First-principles data

With SevenNet-l3i5 (machine-learned potential), we obtain for ScTi2Mn3 (space group P4/mmm) (remark: without LO-TO splitting) a highest Γ-point phonon frequency of 301 1/cm.